Simulation summary

Within r²SCAN+rVV10, CdInGaTe$_4$ (space group #82) is found to have a calculated density of 5.75 g cm⁻³, a signed distance to the hull of all other phases (positive above) of 7 meV per atom and an E$_{coh}$ of 2.88 eV/atom.
Within DFT-r2SCAN, barium disulfide (space group #15) is found to have a calculated density of 3.74 g cm⁻³, a signed distance to the hull of all other phases (positive above) of -9 meV per atom and an E$_{coh}$ of 4.31 eV/atom. As measured, BaS2 (C2/c) has a density of 3.84 g/cm³ (YbS2 type, single crystal, X-ray density, X-ray diffraction).
Within DFT-r2SCAN, fergusonite lanthanum orthoniobate (space group #15) is found to have a calculated density of 5.85 g cm⁻³, a signed distance to the hull of all other phases (positive above) of -84 meV per atom and an E$_{coh}$ of 7.05 eV/atom. When it is measured, the density is 5.906 g/cm³ (monoclinic, powder, X-ray density, XRD unit cell).
LiSc$_2$Ir (space group #225) was studied in DFT-r2SCAN, where its calculated density equals 6.93 g cm⁻³, its signed distance to the hull of all other phases (positive above) equals -30 meV per atom, its E$_{coh}$ equals 4.88 eV/atom and its N(E$_F$) equals 0.59 per eV per atom.
Within DFT-r2SCAN, L10 FePt (space group P4/mmm) is found to have a calculated density of 14.98 g cm⁻³, a signed distance to the hull of all other phases (positive above) of -49 meV per atom, an E$_{coh}$ of 5.51 eV/atom and a N(E$_F$) of 0.62 per eV per atom. As measured, FePt (tetraferroplatinum, tetragonal, P4/mmm) has a density of 15.16 g/cm³.
Within r²SCAN+rVV10, Mg2AsI (space group P-3m1) is found to have a calculated density of 3.98 g cm⁻³, a signed distance to the hull of all other phases (positive above) of 19 meV per atom and an E$_{coh}$ of 2.96 eV/atom.
Within r²SCAN+rVV10, sodium iodide (space group #166) is found to have a calculated density of 3.80 g cm⁻³, a signed distance to the hull of all other phases (positive above) of 9 meV per atom and an E$_{coh}$ of 2.76 eV/atom. In experiments on NaI (Fm-3m), the density is 3.67 g/cm³ (undoped). In experiments on NaI (NaCl structure, Fm-3m), the cohesive energy is 2.5 eV per atom.
RaBaNH (space group #166) was studied in r²SCAN+rVV10, where its calculated density equals 6.52 g cm⁻³ and its E$_{coh}$ equals 3.38 eV/atom.
NaIrB (space group #129) was studied in DFT-r2SCAN, where its calculated density equals 8.15 g cm⁻³, its E$_{coh}$ equals 5.06 eV/atom and its N(E$_F$) equals 0.17 per eV per atom.
Within DFT-r2SCAN, CaLaO(BO$_3$) (space group #62) is found to have a calculated density of 4.18 g cm⁻³, a signed distance to the hull of all other phases (positive above) of 29 meV per atom and an E$_{coh}$ of 6.66 eV/atom.
NaSb$_3$F$_{10}$ (space group #173) was studied in DFT-r2SCAN, where its calculated density equals 4.29 g cm⁻³, its signed distance to the hull of all other phases (positive above) equals -9 meV per atom and its E$_{coh}$ equals 3.84 eV/atom. Experiment gives it a density of 4.23 g/cm³ (measured density).
Ta$_3$O$_7$F (space group #65) was studied in r²SCAN+rVV10, where its calculated density equals 7.21 g cm⁻³ and its E$_{coh}$ equals 7.28 eV/atom.
Ba$_2$(CN$_2$)Br$_2$ (space group #12) was studied in DFT-r2SCAN, where its calculated density equals 4.20 g cm⁻³, its signed distance to the hull of all other phases (positive above) equals -28 meV per atom and its E$_{coh}$ equals 5.08 eV/atom.
K2PtBr6 (space group I4/m) was studied in DFT-r2SCAN, where its calculated density equals 4.49 g cm⁻³, its signed distance to the hull of all other phases (positive above) equals -90 meV per atom and its E$_{coh}$ equals 2.87 eV/atom. When K2PtBr6 (Fm-3m) is measured, the density is 4.66 g/cm³ (297 K).
NiBeSi (space group #216) was studied in DFT-r2SCAN, where its calculated density equals 4.50 g cm⁻³, its E$_{coh}$ equals 4.62 eV/atom and its N(E$_F$) equals 0.382 per eV per atom.
RbBi(IO$_3$)$_4$ (space group #9) was studied in r²SCAN+rVV10, where its calculated density equals 5.67 g cm⁻³, its signed distance to the hull of all other phases (positive above) equals 12 meV per atom and its E$_{coh}$ equals 3.12 eV/atom.